Ba2ZrTiO6 (I4mm), on the lattice of Pb2ZrTiO6 by r2SCAN => mean distance to the closest neighbouring atom 2.159 angstrom, mean distance d_avg of the 8 nearest atoms from the Ba site 2.861 angstrom
Sb4Ga2Se6Te3, sheet, +2% biaxial strain in its plane by PBE => mean distance to the closest neighbouring atom 2.646 angstrom, thickness t measured between outermost atomic centres 8.518 angstrom, shortest Se–neighbor distance in the first coordination shell 2.430 angstrom, longest Se–neighbour distance in the first coordination sphere 2.906 angstrom
ZrSnSe4 (P2/m), on the lattice of TiSnSe4 by rev-vdW-DF2 => mean distance to the closest neighbouring atom 2.685 angstrom, mean distance d_avg of the 6 nearest atoms from the Zr site 2.685 angstrom
wurtzite GaN (P63mc), +2% biaxial strain in the (0001) plane, other dimensions held by PBE => mean distance to the closest neighbouring atom 1.990 angstrom, shortest Ga–neighbor distance in the first coordination shell 1.990 angstrom, longest Ga–neighbour distance in the first coordination sphere 1.998 angstrom
Hf2ZrTi2N5 (R3m), +1.5% biaxial strain in the (0001) plane, other dimensions held by LDA => mean distance to the closest neighbouring atom 2.192 angstrom, shortest Hf–neighbor distance in the first coordination shell 2.213 angstrom, longest Hf–neighbour distance in the first coordination sphere 2.247 angstrom
CdAu2Sn (F-43m), on the lattice of CdZn2Sn by PBEsol => mean distance to the closest neighbouring atom 2.953 angstrom, mean distance d_avg of the 8 nearest atoms from the Au site 2.953 angstrom
δ-TiN, +1% uniaxial strain along [001], other dimensions held by LDA => mean distance to the closest neighbouring atom 2.088 angstrom, shortest Ti–neighbor distance in the first coordination shell 2.088 angstrom, longest Ti–neighbour distance in the first coordination sphere 2.109 angstrom
BaTaS3 (P63/mmc), on the lattice of BaVS3 by PBEsol => mean distance to the closest neighbouring atom 2.620 angstrom, mean distance d_avg of the 6 nearest atoms from the Ta site 2.451 angstrom
TaW6 (I4/mmm), +1.5% biaxial strain in the (001) plane, other dimensions held by PBE => mean distance to the closest neighbouring atom 2.785 angstrom, shortest W–neighbor distance in the first coordination shell 2.776 angstrom, longest W–neighbour distance in the first coordination sphere 2.832 angstrom
In2Ga3Al3N8 (Pm), +3.38% shear strain between [001] and [010] by PBE => mean distance to the closest neighbouring atom 1.947 angstrom, shortest In–neighbor distance in the first coordination shell 2.084 angstrom, longest In–neighbour distance in the first coordination sphere 2.209 angstrom
Cr2AlB2 (Cmmm), +1% biaxial strain in the (100) plane, other dimensions held by PBEsol => mean distance to the closest neighbouring atom 2.020 angstrom, shortest Cr–neighbor distance in the first coordination shell 2.156 angstrom, longest Cr–neighbour distance in the first coordination sphere 2.180 angstrom
t-HfO2 by PBE (remark: doubtful) => mean distance to the closest neighbouring atom 2.064 angstrom, mean distance d_avg of the 4 nearest atoms from the Hf site 2.064 angstrom
PdNi3 (P4/mmm), -3.6% uniaxial strain along [110], other dimensions held by PBE => mean distance to the closest neighbouring atom 2.478 angstrom, shortest Ni–neighbor distance in the first coordination shell 2.420 angstrom, longest Ni–neighbour distance in the first coordination sphere 2.649 angstrom
Ga3Al4P4As3 (Cm), on the lattice of In3Al4P4As3 by PBE => mean distance to the closest neighbouring atom 2.487 angstrom, mean distance d_avg of the 4 nearest atoms from the Ga site 2.509 angstrom
CaBaHf2O6 (Amm2), on the lattice of CaPbHf2O6 by r2SCAN => mean distance to the closest neighbouring atom 2.145 angstrom, mean distance d_avg of the 6 nearest atoms from the Ba site 2.750 angstrom
ZrGe2 (Fddd), on the lattice of TiGe2 by PBEsol => mean distance to the closest neighbouring atom 2.603 angstrom, mean distance d_avg of the 10 nearest atoms from the Zr site 2.769 angstrom
SnCdTe2 (R-3m), +2.25% shear strain between [0001] and [11-20] by PBEsol => mean distance to the closest neighbouring atom 3.014 angstrom, shortest Sn–neighbor distance in the first coordination shell 3.100 angstrom, longest Sn–neighbour distance in the first coordination sphere 3.138 angstrom
wurtzite InN, -2.25% biaxial strain in the (10-10) plane, other dimensions held by PBE => mean distance to the closest neighbouring atom 2.146 angstrom, shortest N–neighbor distance in the first coordination shell 2.146 angstrom, longest N–neighbour distance in the first coordination sphere 2.154 angstrom
Fe2PCl, two-dimensional structure, on the lattice of Fe2AsCl by PBEsol => mean distance to the closest neighbouring atom 2.295 angstrom, thickness t measured between outermost atomic centres 3.172 angstrom, mean distance d_avg of the 4 nearest atoms from the P site 2.267 angstrom
BaCaTi2O6 (P4/mmm), on the lattice of SrCaTi2O6 by LDA => mean distance to the closest neighbouring atom 2.058 angstrom, mean distance d_avg of the 12 nearest atoms from the Ba site 2.764 angstrom
GeSc2SeTe3 (Imm2), +1.6% uniaxial strain along [010], other dimensions held by r2SCAN => mean distance to the closest neighbouring atom 2.798 angstrom
Ba6SnPbO2 (Fm-3m) by PBE (remark: doubtful) => mean distance to the closest neighbouring atom 2.999 angstrom, a-axis length 11.08 angstrom
GaSb (P63mc), on the lattice of InSb by PBE => mean distance to the closest neighbouring atom 2.857 angstrom, mean distance d_avg of the 4 nearest atoms from the Ga site 2.862 angstrom
AuCu3Sn4 (C2/m), +1.6% biaxial strain in the (001) plane, other dimensions held by PBEsol => mean distance to the closest neighbouring atom 2.619 angstrom, shortest Cu–neighbor distance in the first coordination shell 2.520 angstrom, longest Cu–neighbour distance in the first coordination sphere 2.806 angstrom